Calculated properties

Mn1 S1 Te4 Zn4 in I$\bar{4}$, tetragonal | r²SCAN+rVV10 | maximum local moment m$_{max}$: 4.33 Bohr magnetons | magnetic polarization J: 0.00 T | energy of the lowest non-ferromagnetic order relative to the ferromagnetic state: -4 meV per magnetic atom
Tl3Te2 in P-3m1, (10-11) surface | r²SCAN | H adsorption energy (r2SCAN): 0.464 eV
LiVSi2O6 in C2/c | r²SCAN+U | crystal density: 3.36 g/cm3 | formation energy ΔE$_{cp}$ relative to the most competing phases: -14 meV per atom
GaAl$_{2}$N$_{3}$ (gallium aluminum nitride) in Cmc2$_{1}$, orthorhombic | an optimally tuned hybrid (PBE-based, with a spin-orbit correction) | calculated lowest direct band gap minus fundamental band gap from the optimally tuned hybrid: 0.00 eV
O14 S4 Te1 in P2$_{1}$/c, monoclinic | r²SCAN | bulk modulus K: 12 GPa
HgCd$_{5}$O$_{6}$ (mercury cadmium oxide) in C2/m, monoclinic | HSE06 | calculated E$_{g}$: 0.3 eV
Ca$_{3}$Ga$_{4}$O$_{9}$ (calcium gallium oxide) in Cmm2, orthorhombic | HSE06 | calculated E$_{g}$: 4.4 eV
Cd2 Mg1 S1 Se2 in Cmc2$_{1}$, orthorhombic | HSEsol | volume: 26 Å3/atom
Ca1 Ga3 La1 O1 S6 in P2$_{1}$, monoclinic | HSE06 | calculated E$_{g}$: 3.8 eV
W$_{2}$AlB$_{2}$ (tungsten aluminum boride) in Cmmm, orthorhombic | r²SCAN | formation enthalpy: -0.3 eV atom⁻¹
Li$_{7}$TaO$_{6}$ (lithium tantalum oxide) in R3, rhombohedral | TASK | calculated difference between the minimum direct gap and the fundamental gap with the TASK functional: 0.20 eV
intermetallic Mg$_{4}$In in I4/m, tetragonal | r²SCAN | volume: 22 Å3/atom
RaSi4O9 in P-6c2 | r²SCAN | volume: 13 Å3/atom
AgInSeS in I212121 | r²SCAN+rVV10 | elastic shear modulus: 13 GPa | E-modulus: 37 GPa
AuInTe$_{2}$ (gold indium telluride) in I$\bar{4}$2m, tetragonal | r²SCAN | crystal density: 6.74 g/cm3 | formation energy ΔE$_{cp}$ relative to the most competing phases: -18 meV per atom | cohesive energy: 2.92 eV atom⁻¹
AgAlSnS4 in P4122, (110) surface | r²SCAN | surface energy γ: 0.5 J/m^2